Computed values

SrPt₂In (space group R3̄m, #166)
functional: r2SCAN
C_abs/V of a small sphere in water (400–700 nm): 26 μm²/μm³
C_abs/V of a small sphere in water (700–1350 nm): 5.2 μm²/μm³

CaAgCu₂F₈ (space group I4̄, #82)
functional: r2SCAN
effective mass of holes in the a–b plane: 31 m_0

K₃VO₃Se (space group P2₁/m, #11)
functional: r2SCAN
V-site V_zz: 6.38 ×10²¹ V/m²
EFG asymmetry (V): 0.09
V NQCC (absolute value): 8.02 MHz
highest nuclear quadrupole resonance frequency of vanadium: 1.72 MHz
Se-site V_zz: 11.4 ×10²¹ V/m²
EFG asymmetry (Se): 0.13

Ba2As2TeO9 (space group P-1)
functional: r2SCAN
elastic constant C45: -4.6 GPa
elastic constant C46: 6.5 GPa
elastic constant C56: -3.2 GPa

Ba₂NpNbO₆ (space group C2/m, #12)
functional: r²SCAN+U
Nb NQCC (absolute value): 7.63 MHz
highest nuclear quadrupole resonance frequency of niobium: 1.18 MHz

Ta₂Ga₃Al (space group C2/m, #12)
functional: r2SCAN
number of electrons in occupied 3p states per Al atom: 2.1
band center ε_3p − E_F of occupied Al states: -3.79 eV

Cs2KMoF6 (space group Fm-3m)
functional: r²SCAN+U
paramagnetic Curie–Weiss temperature: -1.1 K

C₁₄H₈O₃ (space group P2₁2₁2, #18)
functional: r²SCAN+rVV10
average C Bader charge: 0.21 e
average H Bader charge: 0.08 e
average O Bader charge: -1.19 e

Rb₂MgThTe₄ (space group P2/m, #10)
functional: r²SCAN+rVV10 shifted to the HSE06 gap
RI (λ = 589 nm, ⊥ ab plane): 2.60
refractive index for 589 nm light polarised parallel to the a-axis: 2.91
real part of the refractive index for E ∥ b at 589 nm: 2.92

Rb2SrCd2O4 (space group C2/m)
functional: HSE06
computed minimum vertical gap between the valence and conduction bands: 2.67 eV
computed E_g (with SOC): 2.67 eV

KTeF₅ (potassium pentafluorotellurate) (space group Pbcm, #57)
functional: r2SCAN
computed minimum vertical gap between the valence and conduction bands: 6.06 eV
computed E_g (with SOC): 5.86 eV

KPbLaCl₆ (space group P4₂nm, #102)
functional: r²SCAN+rVV10
La-site V_zz: -4.75 ×10²¹ V/m²
EFG asymmetry (La): 1
La NQCC (absolute value): 23.6 MHz
highest nuclear quadrupole resonance frequency of lanthanum: 4.52 MHz

LiMn2ZrSe6 (space group P-3m1)
functional: r²SCAN+rVV10
computed width of the forbidden gap in the insulating spin sub-band: 0.52 eV

Na₅LiO₂Se (space group P4/mmm, #123)
functional: r²SCAN shifted to the HSE06 gap
computed energy difference ΔE (absorption onset minus band gap): 0.07 eV
absorption threshold for vertical transitions at α = 10 μm⁻¹: 3.37 eV
direct-transition absorption coefficient α(589 nm): 0.00 per μm
ideal solar cell efficiency η (thickness L = 0.5 μm, direct absorption): 14.2 %

MgCl₂·H₂O (space group Pnma, #62)
functional: r²SCAN+rVV10
Mg-site V_zz: -1.18 ×10²¹ V/m²
EFG asymmetry (Mg): 0.27
Mg NQCC (absolute value): 5.69 MHz
highest nuclear quadrupole resonance frequency of magnesium: 1.68 MHz
O-site V_zz: -15.7 ×10²¹ V/m²
EFG asymmetry (O): 0.66

RhPd2Sb6 (space group P-31m)
functional: r2SCAN
interband ε_2 at 0.5 eV: 48
interband ε_2 at 0.75 eV: 35
interband ε_2 at 1 eV: 30
interband ε_2 at 1.25 eV: 35
interband ε_2 at 1.5 eV: 39
interband ε_2 at 2 eV: 33

YInSn2 (space group P4/mmm)
functional: r2SCAN
bare conduction-electron plasma energy E_p: 7.07 eV
minimum Drude plasma frequency over polarization directions: 6.93 eV
energy of the lowest-lying plasmon: 13.27 eV
−ε_1/ε_2 at 633 nm: 0.76
solar absorptance α_s (opaque): 25 %
luminous transmittance of a 10 nm thick film: 19 %

HfTi₂Ga (space group Cmcm, #63)
functional: r2SCAN
average Hf Bader charge: 1.25 e
average Ti Bader charge: 0.35 e
average Ga Bader charge: -1.96 e

Cs₂RbCr₂Cl₇ (space group I4/mmm, #139)
functional: r²SCAN+U+rVV10
number of electrons in occupied 3p states per Cl atom: 5.6
band center ε_3p − E_F of occupied Cl states: -4.17 eV

Nb₂VMn₃ (space group P6₃/mmc, #194)
functional: r2SCAN
shear modulus G: 81.4 GPa
Young modulus: 203 GPa
Poisson coefficient: 0.25
ρ: 7.63 g/cm³
bulk modulus: 134 GPa
A_U: 0.12

Mg₁₄MnBi (space group P6̄m2, #187)
functional: r2SCAN
shortest Mg–Mg distance: 3.08 Å
minimum Mg–Mn interatomic distance: 3.08 Å
minimum Mg–Bi interatomic distance: 3.17 Å

CuAu II
functional: r2SCAN
average Bader volume per Cu atom: 11.1 Å^3
average Bader volume per Au atom: 18.0 Å^3

CaCu5-type GdCu₅
functional: r2SCAN
magnetization: 0.99 T
spin polarization at the Fermi level: 18 %

CaWON₂ (space group P1, #1)
functional: r2SCAN
atomization energy per atom with SOC: 5.93 eV atom⁻¹

Zr₅Ti₇O₂₄ (space group Pc, #7)
functional: r2SCAN
elastic constant C44: 93.7 GPa
elastic constant C55: 34.4 GPa
elastic constant C66: 65.4 GPa
elastic constant C15: -3.9 GPa
elastic constant C25: -1.0 GPa
elastic constant C35: 4.7 GPa

Ni₈ZnSi₂ (space group C2/m, #12)
functional: r2SCAN
C_abs/V of a small sphere in water (400–700 nm): 22 μm²/μm³
C_abs/V of a small sphere in water (700–1350 nm): 4.8 μm²/μm³

Ni₅Pt₆Ga (space group Immm, #71)
functional: r2SCAN
bare plasma frequency ω_pl: 5.15 eV
root-mean-square Fermi velocity: 3.96 ×10⁵ m/s
product of resistivity and mean free path: 10.1 ×10⁻¹⁶ Ω m²
minimum plasma frequency: 5.01 eV
maximum plasma frequency: 5.22 eV
electrical resistivity times electron mean free path (ρ·λ) for transport along the best axis: 9.37 ×10⁻¹⁶ Ω m²

LaAu₃Ga₂ (space group C2/m, #12)
functional: r2SCAN
ρλ along the worst axis: 30.3 ×10⁻¹⁶ Ω m²

La₂Ni₄RhSi₃ (space group P4̄m2, #115)
functional: r2SCAN
interband ε_2 at 3 eV: 11
interband ε_2 at 5 eV: 8.0

CdSn₄(PO₄)₆ (space group R3̄, #148)
functional: r2SCAN
average Cd Bader charge: 1.48 e
average Sn Bader charge: 2.78 e
average P Bader charge: 3.91 e
average O Bader charge: -1.50 e

La₂Ni₂Al (space group P4/mbm, #127)
functional: r2SCAN
volume: 21.3 Å³/atom

ScPSe₃S (space group P1̄, #2)
functional: HSE06
computed minimum vertical gap between the valence and conduction bands: 1.97 eV
computed E_g (with SOC): 1.84 eV